r2SCAN meta-GGA run on Zr4Co3Al16 in P4/mmm finished: reflectance at 450 nm = 48 %, reflectance at 550 nm = 50 %, reflectance at 633 nm = 54 %, reflectance at 650 nm = 54 %
r2SCAN meta-GGA run on Mg5Ag5Ga2 in C2/m, No. 12 finished: reflectance at 450 nm = 76 %, reflectance at 550 nm = 74 %, reflectance at 633 nm = 74 %, reflectance at 650 nm = 74 %
r2SCAN meta-GGA run on MgPd2Zn2 in P4/mbm finished: reflectance at 450 nm = 54 %, reflectance at 550 nm = 57 %, reflectance at 633 nm = 57 %, reflectance at 650 nm = 58 %
r2SCAN meta-GGA run on Ni2FeAl in I4/mmm, No. 139 finished: reflectance at 450 nm = 59 %, reflectance at 550 nm = 54 %, reflectance at 633 nm = 46 %, reflectance at 650 nm = 43 %